crystal  system  method  remark  Ge-Si bond distance [Å]  minimum Ge–Ge bond length [Å]  maximum Ge–Ge bond length [Å]  Ge(surface)-Mo(adsorbate) bond distance [Å]
clean p(2×2)-reconstructed Si0.5Ge0.5(100) surface with asymmetric dimers  surface Ge atom (bonded to Si and 2 Ge, and to Mo of the adsorbate; 0.5 Å below the adsorbate-free surface's top heavy atom) beside reacted Mo(CO)6 (split into C5MoO5 (on Ge and Si) and CO (on Si)), surface coverage 0.82 nm⁻²  r²SCAN+rVV10  one random arrangement of the alloy; other products may be lower  2.34  2.44  2.45  2.75